Compound, System, Method, Remark, ¹¹⁵In quadrupolar coupling constant C_Q [MHz]
a-InGaZnO4, "In atom (bonded to 6 O; 3.71 Å from the defect) at interstitial H (charge +1; as a hydroxyl; nearest metals Ga at 2.6 Å, In at 2.6 Å, Zn at 2.6 Å, Zn at 2.9 Å and Ga at 3.2 Å)", HSE06 on r2SCAN geometries, "such values missed their lab check, which had only other elements; a learned potential made the glass; includes a lasting rearrangement of the glass", 232